formula  space group  system  theory  remark  result
pristine W(110)  -  Mo(CO)6 adsorbed on a full inhibitor layer of isopropanol (bound by iPrOH → C3H7O* + ½ H2; 4.0 per nm²), less one molecule per cell,, 1.48 nm² periodic slab model  optB88-vdW//r2SCAN+rVV10  not checked against measurements; it binds more strongly between the inhibitors  molecular adsorption energy (negative if bound) -0.52 eV
appearance of Cl⁺ from gaseous TaH2Cl under electron impact (co-products: TaH2 + 2 e⁻)  -  -  ωB97M-V//ωB97X-D3(BJ)  not checked against measurements; a ground state's spin is unsure  thermochemical threshold energy at 0 K 18.26 eV
rs-GaN with 25 cation% Sc  -  no applied stress, one SQS realization with cell contents Ga36Sc12N48  GGA-PBEsol  -  lattice constant a 4.292 Å
OH-terminated amorphous Al2O3 (7.2 OH nm⁻²)  -  MoCl5 adsorbed on a full inhibitor layer of benzenethiol (bound by PhSH + OH* → C6H5S* + H2O; 2.7 per nm²), less one molecule per cell,, 1.11 nm² supercell, gas pressure 10 Pa  transition-state theory on optB88-vdW//r2SCAN+rVV10  not checked against measurements; one patch of a glass that a learned potential made; the slab has a lower form; with estimated vibrations  log10 of the equilibrium fractional coverage by the intact molecule, ignoring reactions (400 °C) -2.3
HfAl intermetallic  Cmcm, orthorhombic  single Al self-diffusion hop by the vacancy mechanism, jump distance 4.18 Å, fractional displacement (1, 0.14, 0.5)  LAK + a wind-force scattering model  the same calculation in r2SCAN missed its lab check; another atom leaves its site on the way; its sign is often wrong in transition metals  electron-wind coefficient K, the wind's effective charge times the resistivity (negative if pushed along the electron flow) (current along the jump) -40 μΩ cm
clean Si(001)-2×1 at an in-plane strain of −1.5%  -  reaction As (adatom) + Si (top layer) → As (top layer) + Si (adatom) (an adatom's exchange into the top layer), 2.29 nm² simulation cell  RPBE//r2SCAN+rVV10  not checked against measurements  activation barrier 0.96 eV; reverse barrier 0.98 eV
SrTiO3 perovskite  -  (110) film clamped to the lattice of SrVO3, space group Imm2, pseudocubic axes a ≤ b, single domain at 0 K and fixed strain  r2SCAN+rVV10 with PBEsol's Born charges and ε∞  this method missed its lab check; a very soft mode makes the permittivity uncertain normal to the film; functionals disagree over twofold along one direction; functionals disagree on whether it's polar; the cell is polar, so this may be a frozen ferroelectric's response; omits the quantum motion that keeps real SrTiO3 non-polar  lowest principal static permittivity 115; middle principal static permittivity 463; highest principal static permittivity 1250
gallium–palladium neutral-atom pair in isolation  -  lowest potential curve found, separated-atom asymptote set to zero  scalar-relativistic ωB97M-V  not checked against measurements  interaction energy (0.3 Å apart) 8910.8 eV; interaction energy (0.35 Å apart) 5962.0 eV; interaction energy (0.4 Å apart) 4148.5 eV; interaction energy (0.45 Å apart) 2997.5 eV; interaction energy (0.5 Å apart) 2152.3 eV; interaction energy (0.6 Å apart) 1130.8 eV
Cu_Ta substitutional defect in amorphous Ta40W35Si25  -  mean value over the sites sampled  PBEsol on r2SCAN geometries  not checked against measurements; a learned potential made the glass; only 1 site gave a value; sites were chosen for an easy hop of the host's atom  binding energy to a neighbouring Ta vacancy (positive if they attract) 0.00 eV; barrier to hop into a neighbouring Ta vacancy 0.42 eV; activation energy of the vacancy hop relative to Ta's own (barrier difference less binding) 0.01 eV
monoclinic hafnium dioxide  P2_1/c, monoclinic  Ni at an interstitial site (Ni_i), charge +3, spin 1/2, about C1 symmetry, nucleus: O with 1 Ni at 1.83 Å and 3 Hf at 2.18 to 2.22 Å, 1.83 Å from the atom with the most spin, the higher in isotropic coupling's size of 2 such  DD-PBE0 on HSE06 geometries  -  isotropic ¹⁷O hyperfine coupling a -4.19 MHz; axial ¹⁷O hyperfine coupling b (A∥ = a + 2b) 2.71 MHz; quadrupole coupling eQVzz/h of ¹⁷O -6.15 MHz; net spin on the atom (in its Voronoi cell) -0.020 electrons
carbon  Fd-3m, cubic  Vac_C-mediated Si_C diffusion, path: the lowest for long-range travel, charge -2  r²SCAN  this method missed its lab check  migration volume (positive if pressure raises the barrier) 3.4 Å³; slope of the migration barrier with tensile biaxial strain in the (001) plane (minimum over orientations) -307 meV/%; slope of the migration barrier with tensile biaxial strain in the (001) plane (maximum over orientations) -25 meV/%; slope of the migration barrier with tensile strain under uniaxial stress along [110] (minimum over orientations) -318 meV/%; slope of the migration barrier with tensile strain under uniaxial stress along [110] (maximum over orientations) 293 meV/%
vacant O site in amorphous In–Ga–Zn oxide (In:Ga:Zn = 1:3:6)  -  -  HSE06 (relaxed in HSE06)  a learned potential made the glass; not checked against measurements  standard deviation over sites of the lowest single-hop barrier (charge +2, the vacancy moves) 0.28 eV
S solute at the (10-11)[1-210] STGB in hcp Ru  -  substitutional at Ru site, 2.53 solute atoms/nm²  PBEsol + Landauer transport  the same calculation in r2SCAN missed its lab check on pure metals' clean boundaries; may not be converged  specific resistance added to the clean boundary's 0.313 fΩ m²; specific resistance 0.597 fΩ m²; mean electron reflection probability 49.1 %; Landauer conductance per area 0.8226 ×10¹⁵ S/m²
pristine Mo(110)  -  reaction InMe3 → InMe2* + Me* (InMe3 = trimethylindium) at a full inhibitor layer of aniline (bound by aniline → C6H6N* + ½ H2; 2.6 per nm²), 1.54 nm² supercell, gas pressure 10 Pa  transition-state theory on rev-vdW-DF2//r2SCAN+rVV10  not checked against measurements; an unconfirmed saddle; its electronic state is in doubt; the product can fall back, so it assumes a further step that takes 1 s; with estimated vibrations  log10 of the net rate per site in s⁻¹, ignoring competing reactions (150 °C) -28.8; log10 of the net rate per site in s⁻¹, ignoring competing reactions (250 °C) -26.1; log10 of the net rate per site in s⁻¹, ignoring competing reactions (350 °C) -24.3
the reaction CH2NC(CH3)NC* → CHNC(CH3)NC* + H* on Ni(111)  -  -  r2SCAN+rVV10//rev-vdW-DF2  the same calculation in rev-vdW-DF2 missed its lab check  activation barrier from the adsorbed reactant 0.44 eV
amorphous gallium-zinc oxide (2:1 Ga:Zn)  -  Zn atom (neighbours O at 1.90, 1.95 and 2.04 Å; H at 1.79 Å; nearest metal Zn at 2.80 Å; 1.79 Å from the defect) at interstitial H (charge 0; as H on metal; nearest metals Zn at 1.7 Å, Zn at 1.8 Å, Zn at 2.1 Å, Ga at 3.3 Å and Ga at 3.5 Å)  LAK on r2SCAN geometries  a learned potential made the glass; this form is never the stable one in HSE06  net s spin on the atom (in its PAW sphere) -0.005 electrons; net p spin on the atom (in its PAW sphere) 0.004 electrons; net d spin on the atom (in its PAW sphere) 0.031 electrons